Computed values

## YbFe4Ge2 (P42/mnm)
PBEsol results
remark: doubtful
density of states within about 0.4 eV of the Fermi level: 2.093 states/eV per atom